First-principles data

According to hybrid DFT (HSE06), MgHg4STe4 in I-4m2 (at 1.5 GPa) has a calculated smallest direct gap of 0.585 eV. At the HISS+SOC level, CaCuTeF in P4/nmm, #129 shows a calculated smallest direct gap of 2.872 eV. At the DFT (r2SCAN) level, Ti6AgSn2 in P-62m, #189 shows a density of states within about 0.2 eV of the Fermi level of 0.954 states/eV per atom. According to SCAN+rVV10, Sn3C3Pb2 in R3m, #160 has a calculated band gap of 0.0 eV. At the GFN1-xTB (tight binding) level, Ge3C in P6_3mc, #186 shows an elastic constant C33 of 205.6 GPa, an elastic constant C44 of 35.69 GPa, a Poisson's ratio (Hill average) of 0.352, a Vickers hardness (empirical estimate) of 4.719 GPa, a longitudinal speed of sound in a polycrystal of 5.159 km/s and a transverse speed of sound in a polycrystal of 2.466 km/s. According to r2SCAN+SOC, Ta5WCN5 in P3m1 has a density of states within about 0.4 eV of the Fermi level of 0.220 states/eV per atom. At the hybrid DFT (HSE06) level, Be3CdSeTe3 in R3m, #160 (remark: doubtful) shows an electron effective mass of 0.37 electron masses. At the hybrid DFT (HSE06) level, Ca3La2 in R-3m, #166 (external pressure of 4 GPa) shows a density of states within about 0.2 eV of the Fermi level of 0.874 states/eV per atom.